* splitting of surface-bound N2H4 into 2 surface-bound NH2 fragments on the (0001) face of ruthenium already carrying 5.9 C2H5 per square nanometer, 1.02 nm² surface supercell: rev-vdW-DF2 N···N distance in the TS, breaking bond 1.84 angstrom, TS imaginary mode frequency with a frozen slab (absolute value) 426 cm-1, q_Bader(ads) at the TS -0.10 e, ZPE correction to the forward barrier -0.11 eV